Simulation summary

[GGA-PBEsol] ordered Mg₀.₂₅Zn₀.₂₅Cd₀.₅O (Pmmm): mean atomic volume = 12 Å³/atom